First-principles data

AlCo2W [P4/mmm, no. 123] by EAM (force field) (remark: without LO-TO splitting) => highest phonon wavenumber at q = 0 (without LO–TO splitting) 288 cm^-1